PtAlNi (P3m1) / r2SCAN / heat of formation: -0.4 eV/atom
AgAu (R-3m) / r2SCAN / average DOS within approximately ±0.2 eV of the Fermi level: 0.255 states/eV per atom / average band velocity magnitude at E_F: 14.31 10⁵ m/s